Computed values

Q: What does SOGGA11 give for monoclinic Pd2CoCuO4 (P2/m) (remark: doubtful: it includes the strain energy of another functional's geometry)?
A: The E_mix (ref. PdCoO2 and PdCuO2, both R-3m) is 0.657 meV per atom.